DFT results

Crystal, Space group, Case, Theory, Remark, Result
C dangling bond back-bonded to three Si atoms near the interface of SiO2 on the polar (0001) and (000-1) faces of 4H-SiC, -, "0.8 Å into the 4H-SiC from interface 2, the C face, (000-1), of 4H-SiC against SiO2, total charge 0, reaction: C-H + HCl → C-Cl + H2", r²SCAN+rVV10 + transition-state theory with a kT/h prefactor, one path at one site in one model; an end point may not be fully relaxed; the reactants have a lower arrangement; not checked against measurements, "decadic logarithm of the forward rate constant in 1/s, corrected for zero-point energy, at 125 °C -58.5; decadic logarithm of the forward rate constant in 1/s, corrected for zero-point energy, at 400 °C -29.1"
reaction Cu(acac)2(g) + [Al(N(CH3)2)3]2(g) → Cu(s) + 2 Al(N(CH3)2)2(acac)(g) + 2 CH3NCH2(g) + H2(g), -, acac: acetylacetonate, ωB97M(2) with measured sublimation enthalpies, the same calculation in ωB97M-V missed its lab check, ΔH_r at 298 K -0.04 eV
Sn_i in Si-rich a-SiN:H with 13 at.% H, -, "charge +1, Fermi level at mid-gap, mean over cells' lowest sites", r2SCAN, not checked against measurements; the glass is a bond-switching model, solution energy relative to bulk Sn 2.52 eV; insertion energy relative to an isolated Sn atom -0.61 eV
"initially bare Si0.5Ge0.5(100), with buckled dimers (p(2×2)), after adsorbing 1.6 Cl per nm²", -, 1.23 nm² cell, r²SCAN+rVV10, one random arrangement of the alloy, broken backbonds per supercell 0
ordered Hf0.5Zr0.5O2, #7, "W substitutional on Hf paired with an Y substitutional on Zr (W_Hf–Y_Zr), an ordered alloy, in its lowest form at each charge", HSE06, the supercell may bias an open shell's anisotropy; not checked against measurements, "dE_f/dε for biaxial strain in the (001) plane, tension positive, q = 0 -34 meV/%; strain derivative of the defect formation energy under uniaxial tension along [100], charge state 0 -4 meV/%"
decomposition of surface-bound AlH2(CH2CHCH2) to surface-bound AlH2 and CH2CHCH2 on aluminum-terminated NiAl(100), -, -, rev-vdW-DF2, "this method missed its lab check; the saddle has no imaginary mode on a rigid slab; the barrier may be too low, as DFT didn't follow the whole path", activation energy (E_a) relative to the adsorbed reactant state 0.24 eV; transition-state energy relative to the gas-phase reactant -3.04 eV
wet chemical oxidation of the Si-Si bond of Si(SiH3)F2-SiH3 (Si cluster model) with aqueous H2O2, -, "1 further explicit water, etchant at 1 mol/L, multistep oxidation", LC-ωPBE-D3(BJ)/SMD//B3LYP-D4, this method missed its lab check, Gibbs free energy of activation ΔG‡ at 25 °C for the greatest climb from the reactants or any previously reached minimum 103.3 kJ mol⁻¹; log10 of the pseudo-first-order Eyring rate constant per bond in s⁻¹ at 25 °C and 1 mol/L etchant -5.3
argutite (germanium dioxide), -, "Ru substitutional on Ge (Ru_Ge), charge 0, spin 1, about D2h symmetry, nucleus: Ge with 6 O at 1.86 to 1.91 Å, 3.46 Å from the atom with the most spin, mean of 4 alike", HSE06, the isotropic part lacks core polarization, ⁷³Ge isotropic HF parameter a -1.19 MHz; anisotropic ⁷³Ge hyperfine coupling constant b (A∥ = a + 2b) -0.16 MHz
alpha-Al2O3, R-3c, "H on O's site, charge -2, 1 unpaired electron, H relaxed off the site, like an interstitial beside a vacancy, no free-carrier scattering, 1e20 defects/cm³, averaged over directions", PBEsol (partly with r²SCAN force constants) + T-matrix and Boltzmann transport, the same calculation in r2SCAN missed its lab check on dopants that give free carriers; the defect's scattering is probably a little low; leaves out scattering by the defect's spin or reorientation, lattice thermal conductivity (LTC) at T = 200 K 33.6 W m-1 K-1; lattice thermal conductivity (LTC) at T = 400 K 17.9 W m-1 K-1; lattice thermal conductivity (LTC) at T = 600 K 12.7 W m-1 K-1
w-aluminum nitride, -, "Zn substitutional on Al paired with a Zn substitutional on Al (Zn_Al–Zn_Al), charge -1, spin 1/2, about Cs symmetry", PBEsol on HSE06 geometries, -, combined contribution of all aluminum atoms to the net spin magnetisation 0.02 electrons; combined contribution of all nitrogen atoms to the net spin magnetisation 0.87 electrons; combined contribution of all zinc atoms to the net spin magnetisation 0.10 electrons
Si3Ge (P-4m2) with Te on 3.12% of the Ge sites (3.8×10²⁰ cm⁻³), -, "ordered alloy, periodic array of neutral dopants, at the undoped r2SCAN lattice, no spin-orbit coupling", HSE06 on r²SCAN geometries, not checked against measurements, "electron Fermi energy (E_F − E_c) from the unperturbed host band structure at the same carrier concentration 0.404 eV; DOS at the Fermi level in the rigid-band approximation (undoped host, same electron density) 4.1e+21 per eV per cm³"
polar orthorhombic (Pca21) Hf0.5Zr0.5O2 with N on 3.12% of the anion sites and compensating vacancies on 1.56% of the O sites, -, "(111) film at 0% biaxial strain, one quasi-random Hf16Zr16O61N2 cell, uniform polarization reversal with the polar and spacer layers swapping roles", r2SCAN, the same calculation in r2SCAN+rVV10 missed its lab check; real films switch at far lower fields, "intrinsic E_c from the steepest slope of the path (forward) 12.4 MV/cm; backward-switching intrinsic E_c, from the steepest gradient of the energy–polarization path 8.3 MV/cm"
rhenium (Re), #194, "unsupported (10-11) film with a thickness of 0.42 nm, made, 4 atomic layers, both faces Re-terminated and cut 0.35 Å above the next layer", PBEsol on rescaled r²SCAN geometries, this method missed its lab check on elements' work functions, Φ 4.92 eV
"HfO2:Ce (Pca2₁, Ce on 12.5% of cation sites)", -, "(001) film at 0% biaxial strain, one quasi-random Hf28Ce4O64 cell, uniform polarization reversal through the tetragonal structure", r²SCAN+rVV10, -, transition-state cell volume normalized per cation site 34.11 Å3; calculated band-gap energy (at the transition state) 2.55 eV
monoclinic zirconia, #14, "Os substitutional on Zr (Os_Zr), charge 0, spin 1, about C1 symmetry, nucleus: Zr with 7 O at 2.05 to 2.26 Å, 3.19 Å from the atom with the most spin", DD-PBE0 on HSE06 geometries, hardly checked against measurements for such a metal; the isotropic part is numerically unsure by about 3 MHz; the isotropic part lacks core polarization, a_iso(⁹¹Zr) -10.6 MHz
clean ZrN(100), -, "ordered monolayer of the phosphonic acid C18H39O3P (R-PO(OH)2 → RPO3H* + ½ H2, R = octadecyl), 4.77 molecules per nm², 1 per cell", r²SCAN+rVV10 on rev-vdW-DF2 geometries, this kind of calculation missed its lab check; such changes were mostly too negative, change in work function after coating (Δφ) 0.29 eV
clean nickel (111) surface, -, "ordered monolayer of the phosphonic acid C2H7O3P (R-PO(OH)2 → RPO3H* + ½ H2, R = ethyl), 3.85 molecules per nm², 1 per cell", r²SCAN+rVV10 on rev-vdW-DF2 geometries, this kind of calculation missed its lab check; such changes were mostly too negative, change in work function after coating (Δφ) -1.07 eV
Ta at the fcc Rh Σ7 (321)[-111] symmetric tilt GB, -, "most stable site, one solute atom per 0.81 nm²", r2SCAN, -, minimum Ta-Rh distance from the solute 2.63 angstrom; q_Bader of the Ta solute 1.62 e; V_Voronoi of the Ta solute 14.8 Å3
the aqueous cleavage of the Si-Si bond of SiH2F-SiH3 (a cluster model of silicon) by NH2O⁻, -, "3 further explicit waters, etchant at 1 mol/L, associative path", ωB97M-V/SMD//B3LYP-D4, "this method missed its lab check; rough, as its top isn't a saddle", gas-phase electronic contribution to the activation free energy at 25 °C 108.3 kJ mol⁻¹; continuum solvation correction ΔΔG_solv to the free-energy barrier at 25 °C -28.1 kJ mol⁻¹; ΔZPVE term in ΔG‡ (25 °C) -6.5 kJ mol⁻¹; thermal enthalpy component of the free energy barrier at 25 °C -2.6 kJ mol⁻¹; −TΔS‡ at 25 °C 4.8 kJ mol⁻¹
5-layer stack of H-MoTe2 in AbA BcB CaC AbA CaC stacking, -, "sites lettered from the bottom, anions in capitals", r²SCAN+rVV10, not checked against measurements, mean electrostatic potential at the atomic positions in layer 2 referenced to that in layer 1 (bottom layer counted first) -45.2 mV; charge transfer (CT) in electrons from lower layer 1 to upper layer 2 1.45 ×10¹² cm⁻²; mean electrostatic potential at the atomic positions in layer 3 referenced to that in layer 2 (bottom layer counted first) -53.7 mV; charge transfer (CT) in electrons from lower layer 2 to upper layer 3 1.59 ×10¹² cm⁻²; mean electrostatic potential at the atomic positions in layer 4 referenced to that in layer 3 (bottom layer counted first) -50.6 mV; charge transfer (CT) in electrons from lower layer 3 to upper layer 4 1.57 ×10¹² cm⁻²
"a-SiO2 surface, F surface density 4.1 nm⁻²", -, "ligand transfer F* + Ga(NMe2)3 → NMe2* + GaF(NMe2)2, which hands NMe2 to a top Si atom (originally bonded to 3 O and 1 F), 1.45 nm² cell", ωB97M-V//r²SCAN+rVV10, "r2SCAN+rVV10 missed its lab check on barriers; a lower path may exist; one patch of a glass that a learned potential made; the saddle may be that of another motion; the surface is metastable, as it has a lower form", intrinsic barrier from the adsorbed state 0.67 eV; ΔE_TS (relative to the separated reactants) -0.27 eV; reverse barrier (from the adsorbed state) 1.03 eV
the gas-phase protolysis InCl3 + PH3 → In(PH2)Cl2 + HCl, -, -, ωB97X-D3(BJ), -, distance between the newly bonded In and P atoms in the first product 2.44 angstrom; Mayer bond order of the new In-P bond in the first product 1.08; charge on In in the first product from Hirshfeld population analysis 0.56 e; r(H–Cl) for the bond formed in the second product 1.28 angstrom; Mayer bond index for the H-Cl bond formed in the second product 0.99
amorphous Ga-Zn oxide (Ga:Zn = 1:5), -, "Zn atom (bonded to 4 O; 2.47 Å from the defect) at an O vacancy holding two H (charge +2; as one H on metal and a hydroxyl; the missing O was bonded to 4 Zn; nearest metals Zn at 1.9 Å, Zn at 2.0 Å, Zn at 2.4 Å, Zn at 2.7 Å and Zn at 3.5 Å)", r2SCAN, "not checked against measurements; a learned potential made the glass; without the cell's charged background, about 0.2 eV higher per unit of positive charge; with the core hole its sign may differ", initial-state Zn 1s core-level shift (CLS) from the mean Zn binding energy in the defect-free film 0.61 eV; change in the atom's initial-state Zn 1s binding energy on introducing the defect 0.11 eV
wurtzite gallium nitride, #186, "Sc substitutional on Ga paired with a Zn substitutional on Ga (Sc_Ga–Zn_Ga), charge -1, atom: N with 2 Ga at 1.90 Å, 1 Zn at 2.02 Å and 1 Sc at 2.03 Å, 2.0 Å from the defect", HSE06 ΔSCF on r²SCAN geometries, such values missed their lab check, N 1s core-level shift (CLS) referenced to the ideal bulk crystal -1.26 eV